Computed values

transition-state theory on HSE06-D3(BJ)//r2SCAN+rVV10 predicts that the reaction O-H* + Ru(EtCp)(dmpd) → O-Ru(EtCp)* + Hdmpd (Ru(EtCp)(dmpd) = (2,4-dimethylpentadienyl)(ethylcyclopentadienyl)ruthenium) on Cu2O(100) with 5.6 bridging OH per nm² (a model of copper's native oxide) (1.43 nm² cell, gas at 10 Pa) (remark: r2SCAN+rVV10 missed its lab check on sticking probabilities; crowded by its periodic images; the saddle may be that of another motion) has an Arrhenius activation energy of the surface reaction starting from the adsorbed state at 250 °C of 1.41 eV and a decadic logarithm of the rate coefficient in s⁻¹ for reaction out of the adsorbed state at 250 °C of -1.4.
harmonic transition-state theory on RPBE//rev-vdW-DF2 gives Rh(C2H4)2(a) → Rh(C2H4)(a) + C2H4(a) on the rhodium (211) surface (remark: a pose with a barely broken bond is lower; the barrier may be too low, as DFT didn't follow the whole path; an earlier saddle may be higher) a 200 °C forward rate constant, log10(k/s⁻¹) of 7.1, a 300 °C forward rate constant, log10(k/s⁻¹) of 8.1 and a 400 °C forward rate constant, log10(k/s⁻¹) of 8.7.
HSE06 on r2SCAN+rVV10 geometries gives zinc blende AlN with Zr on 6.25% of the cation sites and compensating vacancies on 2.08% of the cation sites (stress-free, one quasi-random Al44Zr3N48 cell) (remark: this method missed its lab check) a calculated energy band gap (counting any defect levels) of 2.91 eV.
rev-vdW-DF2 predicts that the surface reaction CH2OH_ads → HCHO_ads + H_ads on single-crystal W(110) (remark: not checked against measurements) has a ΔE_rxn (species adsorbed separately) of -1.27 eV.